At the MACE-MPA-0 (machine-learned potential) level, W$_{3}$Ti$_{2}$Al$_{4}$ intermetallic (space group C222, No. 21) shows a formation energy from the elements of -0.02 eV per atom. At the DFT (PBEsol) level, Ba$_{2}$TaSnO$_{6}$ (barium tantalum tin oxide) (space group P4/mmm, No. 123) shows an electronic density of states near the Fermi level (within about 0.2 eV) of 0.091 states/eV per atom.